First-principles data

compound, space group, method, bulk elastic modulus [GPa]
trigonal GdTiSbO6, #149, r2SCAN+U, 158
monoclinic Zn2V4O9, #15, r2SCAN+U, 99
Tm2GeTe, R-3m, r2SCAN+rVV10, 70
hexagonal BaCu2Al3, #191, r²SCAN, 75
hexagonal ScSnH, #187, r²SCAN, 79
As2S5, Fdd2, r²SCAN, 7
orthorhombic ZnBe2Se3, #44, r2SCAN+rVV10, 76
BaMn2CmO6, P4/mmm, r2SCAN+U, 178
BaAgIn4, Cmcm, GGA-PBEsol, 47
triclinic ZnTaO3, #2, r2SCAN+rVV10, 168
monoclinic CaV2O4, #14, r2SCAN+U, 183
teepleite (Na2[B(OH)4]Cl), -, r2SCAN+rVV10, 40